Calculated properties

With HSE03+SOC, we obtain for a sheet of TaTe2 (R3m) (3 layers) a work function of 5.0 eV.
With PBEsol, we obtain for the (110) face of Ti3GaC (C2/m) (11.8 Å film) a work function of 3.1 eV.
With HSE06, we obtain for a thin film exposing the (100) face of CaPdNiP2 (about 8 Å thick) a work function of 3.9 eV.
With r²SCAN, we obtain for the (100) face of TaPd (P4/nmm) (9.8 Å film) a work function of 4.0 eV.
Calculations on the (010) face of HfRh6Al5 (Cmmm) (6.3 Å film) with HSE06 yield a work function of 4.8 eV.
Calculations on a thin film exposing the (100) face of Rb3NiO2 (about 9 Å thick) with optB88-vdW yield a work function of 1.1 eV.
Calculations on the (110) face of Hf3Si (I-4) (7.6 Å film) with r2SCAN+D3(BJ)-ATM yield a work function of 3.4 eV.
Calculations on the (311) face of TaW (Fd-3m) (7.7 Å film) with PBEsol yield a work function of 4.1 eV.
With PBEsol, we obtain for the (001) surface of Y3Ag8 (C2/m) (10.9 Å film) a work function of 4.1 eV.
With LDA, we obtain for the (100) face of Nb2Al3 (C2/m) (10.4 Å film) a work function of 4.3 eV.
Calculations on the (11-20) face of Zr3C (R-3m) (4.9 Å film) with LDA yield a work function of 3.5 eV.
Calculations on the (001) face of lacunar spinel V4GeSe8 (15.1 Å film) with BLYP yield a work function of 4.5 eV.
Calculations on a (010) film of MgLa2IrO6 (about 8 Å thick, with Se for the outermost O) with r²SCAN yield a work function of 4.9 eV.
Calculations on the (100) face of Pd6ZnSi (I4/mmm) (10.1 Å film) with HSE06 yield a work function of 4.9 eV.
Calculations on the (10-10) surface of FeCoSi (P-62m) (15.2 Å film) with HSE06 (remark: doubtful) yield a work function of 4.3 eV.
Calculations on the (010) face of Nb2CuSi2 (Immm) (12.9 Å film) with r²SCAN yield a work function of 4.5 eV.
With HSE06, we obtain for the (101) face of CuInSn (P42/mmc) (3.6 Å film) a work function of 4.2 eV.
With PBEsol, we obtain for the (100) face of LaPtPdAl2 (P4/nmm) (4.4 Å film) a work function of 3.1 eV.
With HSEsol, we obtain for the (11-20) face of HfTiN (P3m1) (6.2 Å film) a work function of 3.2 eV.
Calculations on the As_S defect (site 1 of 5) in a sheet of TiMo2S5Se (1 in 15) with r²SCAN (remark: doubtful) yield a work function of 6.1 eV.
Calculations on the (10-10) face of TaAgS2 (P63/mmc) (14.2 Å film) with HISS+SOC yield a work function of 4.6 eV.
With HSE06, we obtain for the (10-11) face of La2Pd6Sn (P-3m1) (11.6 Å film) a work function of 2.7 eV.
With PBEsol, we obtain for the (10-10) face of MgVN2 (R-3m) (5.8 Å film) a work function of 4.1 eV.
With BLYP, we obtain for the (110) face of CsCl-type RhZn (14.7 Å film) a work function of 4.3 eV.